Computed values

[GW (G0W0@PBE)] cooperite (PtS), at 7.5 GPa: calculated smallest direct gap = 0.820 eV [measured: PtS (P42/mmc) at ambient pressure: band gap 0.64 eV (thermal gap)]
[DFT (PBE)] ZnTe (F-43m, cubic), +1.6% biaxial strain in the (001) plane: calculated smallest direct gap = 1.191 eV [measured: unstrained ZnTe (sphalerite, F-43m): band gap 2.2 eV]
[SCAN] Ca2PBr (R-3m, rhombohedral), on the lattice of Ca2PI: calculated smallest direct gap = 2.313 eV
[PBE0] Si2N2O (Cmc21), at 1.5 GPa: calculated smallest direct gap = 7.386 eV
[DFT (PBEsol)] In2ScN3 (P-3m1, trigonal), on the lattice of In2AlN3: calculated smallest direct gap = 1.588 eV
[HSE06 hybrid DFT] hexagonal diamond Si (P63/mmc, hexagonal), +1.5% uniaxial strain along [11-20], other dimensions held: calculated smallest direct gap = 1.524 eV [measured: unstrained Si (Fd-3m): smallest direct gap 3.4 eV (298 K, at Γ)]
[HSEsol] half-Heusler ScAuSn (F-43m), at 1.5 GPa: calculated smallest direct gap = 1.842 eV
[DFT (PBEsol)] CaCd2As2 (P-3m1, trigonal): calculated smallest direct gap = 0.273 eV